Simulation summary

Within rev-vdW-DF2, the transfer of one hydrogen atom from CH3OH* to the surface, leaving CH2OH*, on Ru(10-15) initially covered with 1.8 EtCp groups/nm² (supercell area of 1.69 nm²) (remark: not checked against measurements) is found to have a Δ_rE for separately adsorbed species of -0.44 eV.
Within RPBE//rev-vdW-DF2, the surface reaction cyclo[CH2CH2CHCHCH2CHCHCH](ads) → cyclo[CCH2CH2CHCHCHCH2CH](ads) + H(ads) on Ir(100) (remark: not checked against measurements) is found to have a Δ_rE for separately adsorbed species of -0.07 eV.
Within RPBE//rev-vdW-DF2, CH2CCH* dissociation to CHCCH* + H* at the (100) surface of rhodium (remark: not checked against measurements) is found to have a Δ_rE for separately adsorbed species of 0.32 eV.